{"formula": "amorphous InGaZnO4 (cooled at 3 K/ps)", "case": "O atom (bonded to 1 In and 2 Ga; 3.71 Å from the defect) at interstitial H (charge -1; as a hydroxyl; nearest metals Ga at 2.4 Å, In at 2.5 Å, Zn at 2.6 Å, In at 2.6 Å and Ga at 3.5 Å)", "xc": "r²SCAN", "remark": "such values missed their lab check; a learned potential made the glass; metals trap two of the electrons, and in HSE06 such forms are almost never as stable as charge +1; includes a lasting rearrangement of the glass", "NQCC C_Q for ¹⁷O [MHz]": 5.95, "asymmetry η_Q of the quadrupole coupling tensor": 0.41}